Computed values

[DFT-r2SCAN] rhenium boride ReB3 in P-3m1, No. 164: formation energy = -0.31 eV per atom
[DFT-r2SCAN] CoNiSn3 intermetallic in P-3m1, No. 164, (0001) slab: E_ad (intact H2S, r2SCAN) = -0.14 eV
[r2SCANh] cesium palladium selenide CsPdSe in P21/c, No. 14: theoretical minimum direct band gap = 0.99 eV, theoretical E_gap with SO coupling = 0.78 eV, theoretical density = 5.62 g/cm³, ΔE vs. competing phases = 36 meV atom⁻¹
[the study of a defect (r2SCAN, along one configuration coordinate)] HfHgCuNaO4 in P2/c, No. 13, nickel replacing copper (NiCu): full width at half-maximum (FWHM) of the defect-related PL band at 300 K = 0.38 eV, total Huang-Rhys (HR) factor of the defect centre = 6.6